Computed values

Ti substituting for Sc (site 1 of 3) in Sc5In2N7 (space group R-3m) (6.67% Ti) was studied in DFT-PBE, where its lattice parameter a equals 3.228 Å, its c equals 54.93 Å, its average nearest-neighbor distance at the 6-coordinate dopant site equals 2.176 Å and its ΔV/V (per-atom volumes) equals -0.859 %.
CoCu4 (space group C2/m) was studied in DFT-PBEsol, where its lattice parameter a equals 8.331 Å, its b equals 2.472 Å, its c equals 6.163 Å and its conventional unit cell angle β equals 118.8 °.
C substituting for N in In2NP (space group R3m) (1 in 7) was studied in DFT (r2SCAN), where its lattice parameter a equals 3.815 Å, its c equals 19.40 Å, its average nearest-neighbor distance at the 4-coordinate dopant site equals 2.235 Å and its ΔV/V (per-atom volumes) equals -0.113 %.
Within DFT-PBEsol, ordered Na₀.₅Li₀.₅SbSe₂ (space group Cm, No. 8) is found to have a lattice parameter a of 5.773 Å, a b of 5.732 Å and a c of 11.71 Å.
An Al-on-Si substitution (AlSi) (site 1 of 3) in ordered Sn₀.₁₂₅Si₀.₃₇₅Ge₀.₅ (space group R3m, No. 160) (1 of 12 replaced) was studied in DFT-PBE, where its lattice parameter a equals 4.059 Å, its c equals 40.34 Å, its average nearest-neighbor distance at the 4-coordinate dopant site equals 2.472 Å and its ΔV/V (per-atom volumes) equals 0.343 %.
Mo4S3Se5 (space group Pm) was studied in PBE+D3(BJ), where its lattice parameter a equals 5.582 Å, its b equals 3.226 Å, its c equals 12.55 Å and its conventional unit cell angle β equals 90.45 °.
A Ga-on-Al substitution (GaAl) in Al1 Ru1 Ti2 (space group P4/mmm, No. 123) (12.5% Ga doping) was studied in DFT-PBEsol (remark: doubtful: differences from other cells or methods may come from unequal k-meshes, smearings or other settings), where its lattice parameter a equals 4.217 Å and its c equals 3.321 Å.
Within DFT-PBE, a F-on-O substitution (FO) (site 3 of 3) in O5 Ta2 (space group Pmmn, No. 59) (5% F doping) is found to have a lattice parameter a of 3.891 Å, a b of 13.23 Å, a c of 3.883 Å, an average nearest-neighbor distance at the 2-coordinate dopant site of 2.097 Å and a ΔV/V (per-atom volumes) of 0.778 %.
A Ga-on-Si substitution (GaSi) in O2 Si1 (space group P6₃22, No. 182) (1 of 12 replaced) was studied in DFT-PBE, where its lattice parameter a equals 5.153 Å, its c equals 8.699 Å, its average nearest-neighbor distance at the 4-coordinate dopant site equals 1.827 Å and its ΔV/V (per-atom volumes) equals 2.503 %.
CrCS (space group Pmn21) was studied in DFT-PBEsol, where its lattice parameter a equals 2.889 Å, its b equals 5.222 Å and its c equals 4.273 Å.
Within DFT (r2SCAN), As1 In3 N1 P1 (space group Cm, No. 8) is found to have a lattice parameter a of 13.34 Å, a b of 3.998 Å, a c of 5.616 Å, a theoretical density of 5.674 g/cm³, an average nearest-neighbour interatomic distance of 2.322 Å and a conventional unit cell angle β of 114.9 °.
Within DFT-PBEsol, a (001)-oriented slab of F2 Zn1 (~8 Å thick) is found to have a lattice parameter a of 6.677 Å, a b of 6.677 Å, an average nearest-neighbour interatomic distance of 1.942 Å and a vertical distance between the top and bottom atoms of 6.345 Å.
Te substituting for Cl (site 2 of 2) in Li4Cl3Br (space group Cmmm) (1 in 12) was studied in DFT-PBE, where its lattice parameter a equals 7.384 Å, its b equals 10.63 Å, its c equals 3.816 Å, its average nearest-neighbor distance at the 6-coordinate dopant site equals 2.788 Å and its ΔV/V (per-atom volumes) equals 4.089 %.
Within DFT (LDA), Al2 Ni1 Ta1 (space group I4̄m2, No. 119) is found to have a lattice parameter a of 3.742 Å, a c of 7.985 Å, a theoretical density of 8.720 g/cm³, an average nearest-neighbour interatomic distance of 2.646 Å and a shortest interatomic distance d_min of 2.646 Å.
S1 Se1 Ti1 (space group P3m1, No. 156) was studied in PBE+D3(BJ), where its lattice parameter a equals 3.419 Å, its c equals 17.16 Å, its theoretical density equals 4.556 g/cm³, its average nearest-neighbour interatomic distance equals 2.450 Å and its mean interlayer spacing ⟨d⟩ equals 5.721 Å.
Si3Ge2Sn (space group P3m1) was studied in DFT-PBEsol, where its lattice parameter a equals 4.021 Å, its c equals 9.912 Å, its theoretical density equals 4.166 g/cm³, its average nearest-neighbour interatomic distance equals 2.430 Å and its smallest separation between two non-hydrogen atoms equals 2.355 Å.
Within rev-vdW-DF2, Fe substituting for Bi (site 3 of 4) in Bi2Se (space group P-3m1) (12.5% Fe) is found to have a lattice parameter a of 4.038 Å, a c of 24.08 Å, an average nearest-neighbor distance at the 6-coordinate dopant site of 2.745 Å and a ΔV/V (per-atom volumes) of -8.932 %.
A (101)-oriented slab of Ni1 Ru1 Si4 (slab thickness ca. 13 Å, Miller indices {111} referred to the underlying cubic lattice) was studied in DFT-PBEsol, where its lattice parameter a equals 3.840 Å, its b equals 6.826 Å, its average nearest-neighbour interatomic distance equals 2.306 Å and its vertical distance between the top and bottom atoms equals 10.75 Å.
Al1 Co1 Ga1 Ru1 (space group P4mm, No. 99) was studied in DFT-PBE, where its lattice parameter a equals 2.958 Å, its c equals 5.856 Å, its theoretical density equals 8.320 g/cm³, its average nearest-neighbour interatomic distance equals 2.535 Å and its shortest interatomic distance d_min equals 2.516 Å.
Within DFT (LDA), Al6 As3 P1 Sb2 (space group Pmm2, No. 25) is found to have a lattice parameter a of 4.089 Å, a b of 4.089 Å and a c of 17.24 Å.
Within DFT (LDA), Sc2AlN3 (space group I4/mmm) is found to have a lattice parameter a of 3.074 Å, a c of 12.88 Å, a theoretical density of 4.338 g/cm³, an average nearest-neighbour interatomic distance of 2.080 Å and an average distance from Al to its 6 nearest neighbors of 2.135 Å.
Ag3 As1 (space group P6₃cm, No. 185) was studied in DFT-PBEsol, where its lattice parameter a equals 7.757 Å and its c equals 8.161 Å.
Within DFT-PBE, W substituting for Ta in TaNbCo6 (space group P4/mmm) (1 in 4) is found to have a lattice parameter a of 3.627 Å, a c of 7.247 Å, an average nearest-neighbor distance at the 12-coordinate dopant site of 2.538 Å and a ΔV/V (per-atom volumes) of -0.434 %.
An As-on-Se substitution (AsSe) (site 3 of 4) in ordered WS₀.₇₅SeTe₀.₂₅ (space group P3m1, No. 156) (1 of 12 replaced) was studied in r2SCAN+D3(BJ), where its lattice parameter a equals 3.278 Å, its c equals 25.82 Å, its average nearest-neighbor distance at the 3-coordinate dopant site equals 2.523 Å and its ΔV/V (per-atom volumes) equals -0.254 %.